FeNiCo16 (C2/m)
functional: MACE-MPA-0 (machine-learned potential)
remark: without LO-TO splitting
highest optical phonon frequency at Γ: 240 1/cm

MgHg2ZnSe4 (R3m)
functional: PET-OMat-S (machine-learned potential)
remark: without LO-TO splitting
highest optical phonon frequency at Γ: 282 1/cm

TaCu3Al2 (P63/mmc)
functional: SevenNet-0 (machine-learned potential)
remark: without LO-TO splitting
highest optical phonon frequency at Γ: 334 1/cm

KMn2F7 (Cmmm)
functional: PBEsol
remark: without LO-TO splitting
highest optical phonon frequency at Γ: 512 1/cm